Simulation summary

Calculations on SrPd<sub>5</sub> (P6/mmm) with DFT-r2SCAN yield a density of 9.24 g/cm³, an energy above competing phases of -12 meV/atom, a cohesive energy of 4.10 eV/atom and a states at Fermi level of 0.87 per eV per atom. Experiment gives it a density of 9.266 g/cm³ (Cu5Ca type).
Calculations on ThW<sub>2</sub>O<sub>8</sub> (I4/m) with rev-vdW-DF2 yield a density of 5.68 g/cm³ and an energy above competing phases of 44 meV/atom.
With r2SCAN+rVV10, we obtain for LaAgSi (I4<sub>1</sub>md) a density of 6.46 g/cm³, an energy above competing phases of 53 meV/atom, a cohesive energy of 4.64 eV/atom and a states at Fermi level of 0.71 per eV per atom.
With DFT-PBE, we obtain for Sb<sub>2</sub>S<sub>3</sub> (P-3m1) a density of 4.07 g/cm³ and a cohesive energy of 3.13 eV/atom. In the lab, Sb2S3 (Pnma) shows a cohesive energy of 3.12 eV per atom (heats of formation). In the lab, Sb2S3 (stibnite, Pnma) shows a density of 4.5 g/cm³ (specific gravity).
With DFT-PBE, we obtain for inverse perovskite La<sub>3</sub>InO a density of 6.88 g/cm³, an energy above competing phases of -53 meV/atom, a cohesive energy of 5.05 eV/atom and a states at Fermi level of 0.57 per eV per atom.
With DFT-r2SCAN, we obtain for HoNiTe<sub>2</sub> (P-3m1) a density of 7.30 g/cm³, an energy above competing phases of 180 meV/atom and a states at Fermi level of 0.33 per eV per atom.
With DFT-PBE, we obtain for SrLu<sub>4</sub>Rh<sub>5</sub> (P4/mmm) a density of 10.87 g/cm³, an energy above competing phases of 23 meV/atom, a cohesive energy of 5.46 eV/atom and a states at Fermi level of 0.39 per eV per atom.
Calculations on BaCuN (I4/mmm) with r2SCAN+rVV10 yield a density of 5.90 g/cm³, a cohesive energy of 4.23 eV/atom and a states at Fermi level of 0.20 per eV per atom.
With r2SCAN+rVV10, we obtain for BiBO<sub>3</sub> (Cc) a density of 7.04 g/cm³, an energy above competing phases of 17 meV/atom and a cohesive energy of 5.51 eV/atom.
With DFT-PBE, we obtain for LaAl (Cmcm) a density of 4.67 g/cm³, a cohesive energy of 4.18 eV/atom and a states at Fermi level of 1.01 per eV per atom.
With r2SCAN+rVV10, we obtain for SnF4 (I41/amd) a density of 5.59 g/cm³ and a cohesive energy of 4.08 eV/atom. In the lab, SnF4 (I4/mmm) shows a cohesive energy of 3.69 eV per atom (heats of formation). In the lab, SnF4 (tetragonal, I4/mmm) shows a density of 4.78 g/cm³.
Calculations on Ho<sub>3</sub>Ir (Pnma) with DFT-r2SCAN yield a density of 10.98 g/cm³ and a states at Fermi level of 0.85 per eV per atom.